Calculated properties

We ran DFT-r2SCAN on an O atom (bonded to 2 Ga and 1 Zn; 3.24 Å from the defect) at an O vacancy holding one H (charge -1; as H on metal; the missing O was bonded to 1 In, 1 Ga and 2 Zn; nearest metals Ga at 1.7 Å, Zn at 1.9 Å, In at 2.4 Å, Zn at 2.5 Å and Ga at 3.5 Å) in melt-quenched amorphous InGaZnO4 (quench rate 3 K/ps) (remark: such values missed their lab check; a learned potential made the glass; it may ionize in a larger cell; metals trap two of the electrons, and in HSE06 such forms are almost never as stable as charge +1) and found that its ¹⁷O quadrupole coupling C_Q (eQV_zz/h) is 4.35 MHz and its electric-field-gradient (EFG) asymmetry η is 0.43.
We ran RPBE//rev-vdW-DF2 on the reaction Mo(CH2CHCH2)Cp(CO)2* → MoCp(CO)2* + CH2CHCH2* on Mo(110) precovered with 1.1 (Cp) per nm² (A = 1.75 nm²) (remark: it may split as it lands; the saddle has no imaginary mode on a rigid slab) and found that its Ea from the adsorbed reactant is 0.03 eV.
We ran HSE06 ΔSCF on r2SCAN+rVV10 geometries on an O atom (in C3H7O; bonded to C, and to Si of the surface; accepting an H bond from O) of reacted iPrOH (split into C3H7O (on Si) and H (on O)) on dried amorphous SiO2 surface with strained, exposed Si and a free OH density of 1.4 nm⁻² (areal coverage of 0.69 per square nanometer) (remark: its lab check passed, but had no case like this; one small patch, and a learned potential made the glass; the surface is metastable, as it has a lower form; other products may be lower) and found that its O 1s XPS peak position on a binding-energy scale zeroed at the adsorbate-free surface's vacuum level and calibrated with one measured line is 538.22 eV and its O 1s relative binding energy (substrate line set to zero) is 0.06 eV.
When MoCl5 adsorbed on a full inhibitor layer of butylphosphonic acid (bound by BuPO3H2 → PC4H10O3* + ½ H2; 5.7 per nm²), less one molecule per cell, on clean (0001) facet of Ru (supercell area of 1.57 nm²) is calculated with optB88-vdW//r2SCAN+rVV10 (remark: not checked against measurements; the adsorbed precursor is ionized, so this holds only at about one per cell; the reference layer relaxed to a lower form), the molecular E_ads, negative for exothermic adsorption is -1.83 eV.